Calculated properties

According to r2SCAN, HfSn3O8 [I-42m] (at 10 gigapascals) has a relative volume variation of -4.844 %. According to PBE, ordered LiTa0.5Nb0.5O3 [R-3] (at 3 gigapascals) has a relative volume variation of -1.997 %. At the PBE level, ordered Ta0.5Nb0.5Ru [I4/mmm] (at 10 gigapascals) shows a relative volume variation of -3.697 %. According to PBE+D3(BJ), MoSSe [P-6m2] (at 1 gigapascals) has a relative volume variation of -1.824 %. At the PBE level, Au9Ag2CuIn3 [P3m1] (at 4 gigapascals) shows a relative volume variation of -3.900 %. At the r2SCAN level, hexagonal potassium antimonide (at 1.5 gigapascals) shows a relative volume variation of -8.896 %. According to r2SCAN, Au2ZnSiS4 [I-42m] (at 2 gigapascals) has a relative volume variation of -2.367 %. At the PBE level, NiAu2InSn [P3m1] (at 1.5 GPa) shows a relative volume variation of -1.862 %. At the rVV10 level, NbSn2S6 [P-3m1] (at 6 gigapascals) shows a relative volume variation of -10.62 %. According to PBE+D3(BJ), SnSb2O4 [R-3m] (at 1 GPa) has a relative volume variation of -1.708 %. According to PBE, RuMo4 [I4/mmm] (at 4.5 GPa) has a relative volume variation of -1.691 %. According to PBE, Os [P63/mmc] (at 2 GPa) has a relative volume variation of -0.486 %. At the PBEsol level, Si5C3Ge2 [R3m] (at 5 GPa) shows a relative volume variation of -3.647 %. At the r²SCAN+D3(BJ) level, WHfS3Te [P3m1] (at 0.5 gigapascals) shows a relative volume variation of -1.324 %. At the PBE+D3(BJ) level, TaWAs2Cl2 [P-6m2] (at 6 gigapascals) shows a relative volume variation of -7.713 %. At the PBEsol level, ordered ZnSe0.5Te0.5 [P3m1] (at 2 gigapascals) shows a relative volume variation of -3.252 %.